PBEsol run on α-cristobalite SiO2(101) surface with 4.9 single silanol groups per nm², band of the O-H stretch of weakly hydrogen-bonded OH bonded to Si (the higher in wavenumber of 2 such; 2 modes per cell) at the reacting site after the step O-H* + HfCl4 → O-HfCl3* + HCl, cell area 1.6 nm² (remark: not checked against measurements; the product may have lower forms; rough, from few k-points) finished: infrared intensity (per cell, summed over both in-plane directions) = 650 km/mol